Simulation summary

When a substitutional Sb impurity at the Sn site (site 1 of 4) in Sn2Si3 (Cm) (on 1 of 12 sublattice sites) is calculated with HSE03, the DOS near E_F (about ±0.4 eV) is 0.180 states/eV per atom.
When MoNiAu2 (P4mm) is calculated with rev-vdW-DF2 (remark: doubtful: the cell's symmetry or starting geometry may have kept it from a lower structure), the DOS near E_F (about ±0.4 eV) is 0.693 states/eV per atom.
When NbSn2S6 (C2/m) is calculated with rVV10, the DOS near E_F (about ±0.4 eV) is 0.313 states/eV per atom.
We ran DFT-HSE06 on O substituting for S in WC-type HfS (P-6m2) (1 in 18) and found that its DOS near E_F (about ±0.4 eV) is 0.065 states/eV per atom.
We ran DFT-HSE06 on TaWIr6 (P4/mmm) and found that its DOS near E_F (about ±0.4 eV) is 0.336 states/eV per atom.
We ran DFT-r2SCAN on a substitutional Ge impurity at the Sn site in HfZrSn (P4/nmm) (on 1 of 8 sublattice sites) and found that its DOS near E_F (about ±0.4 eV) is 0.739 states/eV per atom.
We ran DFT-HSE06 on a substitutional Cl impurity at the O site (site 2 of 2) in Mg2WMoO6 (R3) (on 1 of 24 sublattice sites) and found that its DOS near E_F (about ±0.4 eV) is 0.007 states/eV per atom, its total spin magnetic moment of the cell is 7 μB and its maximum site-projected spin moment is 1.868 μB.
We ran DFT-PBEsol on a substitutional Ga impurity at the Cu site in SrCu3O4 (Pm-3n) (on 1 of 12 sublattice sites) and found that its DOS near E_F (about ±0.4 eV) is 0.382 states/eV per atom.